First-principles data

Compound & Space group & System & Method & E$_{surf}$ [J m-2] \\
\hline
Ba2 Pd1 & Pnma, orthorhombic & (100) slab & DFT-r2SCAN & 0.34 \\